{"compound": "Fm-3m Cu(100) on C2/c LuNbO4(010)", "method": "r²SCAN+rVV10 with HSE06 band edges", "remark": "this method failed a lab check: a barrier's change between two metals on one substrate", "n-type barrier height [eV]": 0.58, "p-type barrier height [eV]": 4.62}
{"compound": "polar orthorhombic hafnia-type HfO2(100)/Pt(111) interface", "expt.": "Pt on HfO2: Schottky barrier for electrons 3.3 eV (film, from band gap minus valence band offset, XPS)", "method": "r²SCAN+rVV10 with HSE06 band edges", "n-type barrier height [eV]": 2.53}